DFT results

Crystal, System, Method, Remark, Quadrupole coupling C_Q of ⁶⁷Zn [MHz]
low-density amorphous InGaZnO4 (5.24 g/cm³), "Zn atom (bonded to 4 O; 3.14 Å from the defect) at an O vacancy holding one H (charge -1; as H on metal; the missing O was bonded to 2 In and 2 Zn; nearest metals In at 1.7 Å, Zn at 1.8 Å, In at 2.1 Å, Zn at 2.3 Å and Ga at 3.4 Å)", LAK on r2SCAN geometries, "such values missed their lab check; a learned potential made the glass; it may ionize in a larger cell; metals trap two of the electrons, and in HSE06 such forms are almost never as stable as charge +1", -24.0